compound	symmetry	method	permittivity at 633 nm (ε1)	permittivity at 633 nm (ε2)
Au10Zn6Ga	P-31m, No. 162	r²SCAN	-17	15
Ti8Ta	I4/mmm, No. 139	r²SCAN	-0.82	18